KCu₇CdO₂(SeO₃)₂Cl₉ [P6₃/mmc]
functional: r2SCAN+U
asymptotic Curie temperature: -28 K

LiFeBr₄ [I4̄]
functional: r2SCAN+U+rVV10
asymptotic Curie temperature: -29 K

Ba₂CaAlSi₂ [Ibam]
functional: r2SCAN
asymptotic Curie temperature: 112 K

Ca2RhO4 [Cmmm]
functional: r2SCAN
asymptotic Curie temperature: 273 K

C₁₂H₁₄CoF₂N₂O₈ [C2/m]
functional: r2SCAN+rVV10
asymptotic Curie temperature: -1.1 K

eldfellite (NaFe(SO₄)₂)
functional: r2SCAN+U
asymptotic Curie temperature: -49 K

OsOF₅ [Pnma]
functional: r2SCAN+rVV10
asymptotic Curie temperature: 3.1 K

ScHfV₂O₆ [P1]
functional: r2SCAN+U
asymptotic Curie temperature: 12 K

KCoRhCl₆ [C2]
functional: r2SCAN+U+rVV10
asymptotic Curie temperature: -0.86 K

KMnPaSe₄ [P2₁/m]
functional: r2SCAN+rVV10
remark: Some of its fitted couplings may be false, so none of these values can be relied on
asymptotic Curie temperature: -1.4 K

Na4Sc3CrTe8 [R-3m]
functional: r2SCAN+rVV10
asymptotic Curie temperature: -59 K

Co₃CrO₈ [C2/m]
functional: r2SCAN+U+rVV10
asymptotic Curie temperature: 71 K